At the HSE level, an O vacancy with 2 H atoms added near the interface between HfO$_2$ and GaN(0001) (Ga-face (0001) GaN/a-HfO$_2$ interface 1, 0.8 Å into the HfO$_2$) (remark: one site in one model; shallow levels aren't counted; the passivant doesn't stay bonded at the defect; includes a wider rearrangement of the stack) shows a stable charge with the Fermi level at the VBM of GaN of 4 e and a stable charge with the Fermi level at the CBM of GaN of 0.00 e.
At the r²SCAN level, a Si dangling bond (backed by three N) with added SH near the interface of Si3N4 on the polar faces of GaN (1.0 Å into the amorphous Si3N4 from interface 2, the N face, (000-1), of GaN against Si3N4) (remark: one site in one model; shallow levels aren't counted; a lower structure may be missing; the passivant also bonds to other atoms; the passivant doesn't stay bonded at the defect; the defect moves or rebonds away from this site; a nearby site is lower; a lower state of another sort isn't counted) shows a stable charge with the Fermi level at the VBM of GaN of 3 e and a stable charge with the Fermi level at the CBM of GaN of 0.00 e.